[HSE06] 4H-carborundum, vacancy-sulfur pair (Vac(Si)–S(C)), 4H polytype, charge 0, spin 1, on the hexagonal site of C and the hexagonal site of Si, about Cs symmetry, nucleus: Si with 4 C at 1.83 to 1.91 Å, 1.83 Å from the atom with the most spin, mean of 2 alike, the lower in isotropic coupling's size of 2 such (remark: the isotropic part lacks core polarization): A_iso(²⁹Si) = 12.3 MHz, silicon-29 dipolar hyperfine coupling constant (A∥ − A_iso)/2 = -0.43 MHz